{"compound": "Ti5Co2", "space_group": "C2/c", "system": "at 10 GPa", "method": "DFT-r2SCAN", "remark": "doubtful: the cell's symmetry or starting geometry may have kept it from a lower structure", "distance from titanium to the furthest atom in its first coordination sphere [angstrom]": 2.986, "volumetric change [%]": -7.133}
{"compound": "HfWTi2Si4", "space_group": "Pmm2", "system": "at 3 GPa", "method": "DFT-r2SCAN", "distance from titanium to the furthest atom in its first coordination sphere [angstrom]": 3.042, "volumetric change [%]": -1.899}
{"compound": "TiWO5", "space_group": "Amm2", "method": "DFT-r2SCAN", "distance from titanium to the furthest atom in its first coordination sphere [angstrom]": 1.995}
{"compound": "Ti2TaMoCo12", "space_group": "Fmm2", "method": "DFT-PBEsol", "distance from titanium to the furthest atom in its first coordination sphere [angstrom]": 2.581}
{"compound": "BST50", "space_group": "P4mm", "method": "DFT-PBEsol", "remark": "doubtful", "distance from titanium to the furthest atom in its first coordination sphere [angstrom]": 2.143}
{"compound": "C5H5Cl3Ti", "space_group": "P21/m", "system": "at 1 GPa", "method": "r²SCAN+D3(BJ)", "distance from titanium to the furthest atom in its first coordination sphere [angstrom]": 2.343, "volumetric change [%]": -7.065}
{"compound": "Na4Li4HfTiO8", "space_group": "P-1", "method": "DFT-r2SCAN", "distance from titanium to the furthest atom in its first coordination sphere [angstrom]": 2.054}
{"compound": "Hf2ZrTiO8", "space_group": "C2/m", "system": "+1% biaxial strain in the (001) plane", "method": "DFT-HSE06", "distance from titanium to the furthest atom in its first coordination sphere [angstrom]": 2.005, "(001) out-of-plane strain [%]": -1.244}
{"compound": "TaTiIr10", "space_group": "Pmmm", "system": "+2% biaxial strain in the (001) plane", "method": "DFT-r2SCAN", "distance from titanium to the furthest atom in its first coordination sphere [angstrom]": 2.793, "(001) out-of-plane strain [%]": -1.718}
{"compound": "perovskite cadmium titanate", "space_group": "Pnma", "method": "DFT-r2SCAN", "distance from titanium to the furthest atom in its first coordination sphere [angstrom]": 1.975}
{"compound": "TiW2Al6", "space_group": "C222", "method": "DFT-r2SCAN", "distance from titanium to the furthest atom in its first coordination sphere [angstrom]": 2.843}
{"compound": "CaTi2O4", "space_group": "Cmcm", "system": "+1% biaxial strain in the (001) plane", "method": "DFT-r2SCAN", "distance from titanium to the furthest atom in its first coordination sphere [angstrom]": 2.138, "(001) out-of-plane strain [%]": -0.783}